P substituting for Al at the Σ9 (221)[11̄0] symmetric tilt grain boundary in CsCl-type NiAl, on an Al site at a distance of 0.2 Å from the grain boundary plane, 1 solute atom per 0.74 nm² of boundary by r2SCAN (remark: not checked against measurements) -> ΔE_seg from a substitutional site in bulk NiAl (negative = attractive) -1.03 eV